Computed values

[DFT (PBE)] TiNbCN in P4/mmm, Pb at the Nb position (PbNb), 1 in 8 (remark: doubtful: it includes the strain energy of another functional's geometry): substitutional energy = 8.2 eV
[r²SCAN+D3(BJ)] ilmenite-type LiNbO3 in R-3, F substituting for O, 1 in 24 (remark: doubtful: it includes the strain energy of another functional's geometry): substitutional energy = 0.4 eV
[MACE-MPA-0 (machine-learned potential)] beta-AuSe in C2/m, Cl substituting for Se, 1 in 18 (remark: doubtful: it includes the strain energy of another functional's geometry): substitutional energy = 0.0 eV
[DFT (PBEsol)] AgTa2Sb3 in P-4m2, Mg substituting for Ag, 1 in 4: substitutional energy = -0.3 eV
[PET-OMAD-S (machine-learned potential)] Bi2Sb4Se6Te3, P substituting for Se (next to 3 Sb) in a sheet, 1 in 12: substitutional energy = 1.0 eV
[DFT (PBEsol)] tantalum niobium carbide TaNbC2 in P1, Ti at the Nb position (TiNb) (site 2 of 3), 1 in 6: substitutional energy = -0.8 eV
[MACE-MPA-0+D3(BJ) (machine-learned potential)] W4SSe7 in P3m1, vanadium at the W position (site 3 of 4), 1 in 12: substitutional energy = -0.2 eV
[r2SCAN meta-GGA] Sn3GeO8 in Pmmm, F substituting for O (site 1 of 4), 1 in 16: substitutional energy = 0.4 eV
[MACE-MPA-0 (machine-learned potential)] AlIn3NSb3 in R3m, C substituting for N, under +1.2% of biaxial strain in the (0001) plane (on the ordered crystal's own axes), 1 in 4: substitutional energy = 1.7 eV
[PET-OMat-S (machine-learned potential)] Cu3Au-type HfIr3, Y at the Hf position (YHf), 1 in 8: substitutional energy = 1.6 eV
[r²SCAN+rVV10] W2SeTe3 in P3m1, Sb substituting for Te (site 2 of 3), 1 in 12 (remark: doubtful: it includes the strain energy of another functional's geometry): substitutional energy = 1.2 eV
[DFT (PBE)] Ga2AlP2As in P3m1, Si at the P position (SiP) (next to 3 Al and 1 Ga), 1 in 8: substitutional energy = 2.1 eV
[rev-vdW-DF2] AlBN2 in Cm, S at the N position (SN) (site 5 of 6), 1 in 18: substitutional energy = 3.1 eV
[DFT (PBE)] CsBe2BO3F2 in R32, Ge substituting for B, 1 in 4: substitutional energy = 4.5 eV
[r2SCAN meta-GGA] iridium platinum nickel silicide IrPtNi2Si4 in Pm, Al at the Ni position (AlNi) (site 2 of 2), 1 in 8: substitutional energy = 1.6 eV
[PET-OMat-S (machine-learned potential)] Sn2SiGe3 in P3m1, In at the Sn position (InSn) (next to 4 Ge), 1 in 8: substitutional energy = 0.3 eV